amorphous In-Ga-O with In:Ga = 1:2, In atom (neighbours O at 2.12, 2.16, 2.17, 2.20, 2.21 and 2.23 Å; nearest metal Ga at 2.91 Å; 4.23 Å from the defect) at an O vacancy (charge +1; the missing O was bonded to 1 In and 2 Ga; nearest metals Ga at 1.8 Å, Ga at 2.0 Å, In at 2.3 Å, In at 3.3 Å and Ga at 3.5 Å) by HSE06 on r2SCAN geometries (remark: not checked against measurements; a learned potential made the glass; it may ionize in a larger cell; this method's Ga and In couplings were 30 to 70% too small in two measured radicals; the isotropic part lacks core polarization; this form is never the stable one in HSE06) -> isotropic hyperfine constant A_iso of ¹¹⁵In 136 MHz, ¹¹⁵In A-tensor principal value (smallest by absolute value) 134 MHz, principal ¹¹⁵In hyperfine coupling constant of intermediate magnitude 134 MHz, largest-magnitude principal value of the ¹¹⁵In hyperfine tensor 140 MHz
amorphous In-Ga-Zn oxide (In:Ga:Zn = 5:1:6), In atom (neighbours O at 2.04, 2.12, 2.17, 2.21 and 2.25 Å; nearest metal In at 3.13 Å; 3.01 Å from the defect) at an O vacancy holding one H (charge 0; as H on metal; the missing O was bonded to 3 In and 1 Ga; nearest metals In at 2.2 Å, Ga at 2.5 Å, In at 2.7 Å, In at 2.9 Å and Zn at 3.4 Å) by HSE06 on r2SCAN geometries (remark: not checked against measurements; a learned potential made the glass; it may ionize in a larger cell; this method's Ga and In couplings were 30 to 70% too small in two measured radicals; the isotropic part lacks core polarization; this form is never the stable one in HSE06) -> isotropic hyperfine constant A_iso of ¹¹⁵In 84.0 MHz, ¹¹⁵In A-tensor principal value (smallest by absolute value) 81.0 MHz, principal ¹¹⁵In hyperfine coupling constant of intermediate magnitude 81.0 MHz, largest-magnitude principal value of the ¹¹⁵In hyperfine tensor 91.0 MHz
amorphous InGaZnO4, In atom (neighbours O at 2.16, 2.17, 2.19, 2.20, 2.29 and 2.33 Å; nearest metal Zn at 3.04 Å; 5.35 Å from the defect) at an O vacancy (charge +1; the missing O was bonded to 2 In and 1 Zn; nearest metals In at 1.9 Å, In at 1.9 Å, Zn at 2.9 Å, Zn at 3.4 Å and Ga at 3.6 Å) by r2SCAN (remark: not checked against measurements; a learned potential made the glass; this method's Ga and In couplings were 30 to 70% too small in two measured radicals; the isotropic part lacks core polarization; this form is never the stable one in HSE06) -> isotropic hyperfine constant A_iso of ¹¹⁵In 18.4 MHz, ¹¹⁵In A-tensor principal value (smallest by absolute value) 17.4 MHz, principal ¹¹⁵In hyperfine coupling constant of intermediate magnitude 17.6 MHz, largest-magnitude principal value of the ¹¹⁵In hyperfine tensor 20.2 MHz
In-Ga-Zn oxide (amorphous, 1:3:6 metal atomic ratio), In atom (neighbours O at 2.07, 2.10, 2.21, 2.21 and 2.21 Å; nearest metal Ga at 3.01 Å; 4.43 Å from the defect) at an O vacancy (charge +1; the missing O was bonded to 1 Ga and 3 Zn; nearest metals Zn at 1.7 Å, Zn at 1.7 Å, Zn at 2.5 Å, Ga at 2.8 Å and Zn at 3.1 Å) by LAK on r2SCAN geometries (remark: not checked against measurements; a learned potential made the glass; the isotropic part lacks core polarization; this form is never the stable one in HSE06) -> isotropic hyperfine constant A_iso of ¹¹⁵In 19.4 MHz, ¹¹⁵In A-tensor principal value (smallest by absolute value) 18.7 MHz, principal ¹¹⁵In hyperfine coupling constant of intermediate magnitude 19.4 MHz, largest-magnitude principal value of the ¹¹⁵In hyperfine tensor 20.2 MHz
amorphous In-Ga-Zn oxide (In:Ga:Zn = 4:2:3), In atom (neighbours O at 2.05, 2.11, 2.12, 2.19 and 2.28 Å; nearest metal In at 3.06 Å; 4.38 Å from the defect) at an O vacancy (charge +1; the missing O was bonded to 1 In and 2 Ga; nearest metals Ga at 1.8 Å, In at 1.9 Å, Ga at 2.9 Å, In at 3.0 Å and Zn at 3.3 Å) by HSE06 on r2SCAN geometries (remark: not checked against measurements; a learned potential made the glass; this method's Ga and In couplings were 30 to 70% too small in two measured radicals; the isotropic part lacks core polarization; this form is never the stable one in HSE06) -> isotropic hyperfine constant A_iso of ¹¹⁵In 82.0 MHz, ¹¹⁵In A-tensor principal value (smallest by absolute value) 79.0 MHz, principal ¹¹⁵In hyperfine coupling constant of intermediate magnitude 79.4 MHz, largest-magnitude principal value of the ¹¹⁵In hyperfine tensor 87.8 MHz
In-Ga-Zn oxide (amorphous, 1:1:2 metal atomic ratio), In atom (neighbours O at 2.08, 2.09, 2.14, 2.22 and 2.23 Å; nearest metal Zn at 3.04 Å; 4.62 Å from the defect) at an O vacancy holding two H (charge +1; as H2; the missing O was bonded to 2 In and 2 Zn; nearest metals In at 2.1 Å, Zn at 2.3 Å, In at 2.6 Å, Zn at 3.0 Å and Ga at 3.4 Å) by HSE06 on r2SCAN geometries (remark: not checked against measurements; a learned potential made the glass; it may ionize in a larger cell; this method's Ga and In couplings were 30 to 70% too small in two measured radicals; the isotropic part lacks core polarization; this form is never the stable one in HSE06) -> isotropic hyperfine constant A_iso of ¹¹⁵In 94.0 MHz, ¹¹⁵In A-tensor principal value (smallest by absolute value) 93.0 MHz, principal ¹¹⁵In hyperfine coupling constant of intermediate magnitude 93.0 MHz, largest-magnitude principal value of the ¹¹⁵In hyperfine tensor 95.0 MHz
In-Ga-Zn oxide (amorphous, 3:1:2 metal atomic ratio), In atom (neighbours O at 2.13, 2.17, 2.20, 2.20, 2.26 and 2.27 Å; nearest metal Zn at 3.18 Å; 4.9 Å from the defect) at an O vacancy holding one H (charge 0; as H on metal; the missing O was bonded to 3 In; nearest metals In at 2.0 Å, In at 2.2 Å, In at 2.4 Å, Zn at 3.4 Å and Zn at 3.5 Å) by HSE06 on r2SCAN geometries (remark: not checked against measurements; a learned potential made the glass; it may ionize in a larger cell; this method's Ga and In couplings were 30 to 70% too small in two measured radicals; the isotropic part lacks core polarization; this form is never the stable one in HSE06) -> isotropic hyperfine constant A_iso of ¹¹⁵In 72.2 MHz, ¹¹⁵In A-tensor principal value (smallest by absolute value) 71.1 MHz, principal ¹¹⁵In hyperfine coupling constant of intermediate magnitude 71.3 MHz, largest-magnitude principal value of the ¹¹⁵In hyperfine tensor 74.1 MHz
amorphous In-Zn-O with In:Zn = 1:1, In atom (neighbours O at 2.08, 2.11, 2.16, 2.21, 2.23 and 2.51 Å; nearest metal Zn at 3.00 Å; 3.27 Å from the defect) at interstitial H (charge 0; as H on metal; nearest metals Zn at 1.8 Å, Zn at 1.8 Å, In at 2.9 Å, In at 3.0 Å and Zn at 3.2 Å) by r2SCAN (remark: a learned potential made the glass; the structure isn't a minimum in HSE06; this method's Ga and In couplings were 30 to 70% too small in two measured radicals; the isotropic part lacks core polarization; this form is never the stable one in HSE06) -> isotropic hyperfine constant A_iso of ¹¹⁵In -39.7 MHz, ¹¹⁵In A-tensor principal value (smallest by absolute value) -39.0 MHz, principal ¹¹⁵In hyperfine coupling constant of intermediate magnitude -39.6 MHz, largest-magnitude principal value of the ¹¹⁵In hyperfine tensor -40.5 MHz
amorphous In-Ga oxide (In:Ga = 1:1), In atom (neighbours O at 2.05, 2.15, 2.17, 2.21 and 2.21 Å; nearest metal Ga at 2.96 Å; 4.2 Å from the defect) at an O vacancy (charge +1; the missing O was bonded to 2 In and 1 Ga; nearest metals In at 2.0 Å, In at 3.0 Å, Ga at 3.1 Å, Ga at 3.2 Å and Ga at 3.3 Å) by HSE06 on r2SCAN geometries (remark: not checked against measurements; a learned potential made the glass; this method's Ga and In couplings were 30 to 70% too small in two measured radicals; the isotropic part lacks core polarization; this form is never the stable one in HSE06) -> isotropic hyperfine constant A_iso of ¹¹⁵In 53.9 MHz, ¹¹⁵In A-tensor principal value (smallest by absolute value) 52.5 MHz, principal ¹¹⁵In hyperfine coupling constant of intermediate magnitude 52.6 MHz, largest-magnitude principal value of the ¹¹⁵In hyperfine tensor 56.6 MHz
In-Ga-Zn oxide (amorphous, 10:1:1 metal atomic ratio), In atom (neighbours O at 2.10, 2.10, 2.12, 2.18 and 2.25 Å; H at 2.44 Å; nearest metal Ga at 3.25 Å; 2.44 Å from the defect) at interstitial H (charge 0; as H on metal; nearest metals Zn at 1.8 Å, In at 2.4 Å, Ga at 2.7 Å, In at 3.0 Å and Ga at 3.1 Å) by r2SCAN (remark: a learned potential made the glass; this method's Ga and In couplings were 30 to 70% too small in two measured radicals; the isotropic part lacks core polarization; this form is never the stable one in HSE06) -> isotropic hyperfine constant A_iso of ¹¹⁵In -114 MHz, ¹¹⁵In A-tensor principal value (smallest by absolute value) -109 MHz, principal ¹¹⁵In hyperfine coupling constant of intermediate magnitude -114 MHz, largest-magnitude principal value of the ¹¹⁵In hyperfine tensor -118 MHz
amorphous In-Ga-O with In:Ga = 1:5, In atom (neighbours O at 2.10, 2.12, 2.18, 2.20, 2.26 and 2.38 Å; nearest metal Ga at 2.95 Å; 4.54 Å from the defect) at an O vacancy holding one H (charge 0; as H on metal; the missing O was bonded to 3 Ga; nearest metals Ga at 1.7 Å, Ga at 1.8 Å, Ga at 2.2 Å, Ga at 3.4 Å and Ga at 3.5 Å) by HSE06 on r2SCAN geometries (remark: not checked against measurements; a learned potential made the glass; it may ionize in a larger cell; this method's Ga and In couplings were 30 to 70% too small in two measured radicals; the isotropic part lacks core polarization; this form is never the stable one in HSE06) -> isotropic hyperfine constant A_iso of ¹¹⁵In 87.0 MHz, ¹¹⁵In A-tensor principal value (smallest by absolute value) 86.0 MHz, principal ¹¹⁵In hyperfine coupling constant of intermediate magnitude 86.0 MHz, largest-magnitude principal value of the ¹¹⁵In hyperfine tensor 88.0 MHz
In-Ga-Zn oxide (amorphous, 2:1:3 metal atomic ratio), In atom (neighbours O at 2.06, 2.10, 2.15, 2.18 and 2.21 Å; nearest metal Zn at 3.07 Å; 4.63 Å from the defect) at an O vacancy holding one H (charge 0; as H on metal; the missing O was bonded to 2 In and 2 Zn; nearest metals Zn at 1.9 Å, In at 2.0 Å, Zn at 2.0 Å, In at 2.5 Å and In at 3.5 Å) by r2SCAN (remark: not checked against measurements; a learned potential made the glass; it may ionize in a larger cell; this method's Ga and In couplings were 30 to 70% too small in two measured radicals; the isotropic part lacks core polarization; this form is never the stable one in HSE06) -> isotropic hyperfine constant A_iso of ¹¹⁵In 109 MHz, ¹¹⁵In A-tensor principal value (smallest by absolute value) 108 MHz, principal ¹¹⁵In hyperfine coupling constant of intermediate magnitude 109 MHz, largest-magnitude principal value of the ¹¹⁵In hyperfine tensor 111 MHz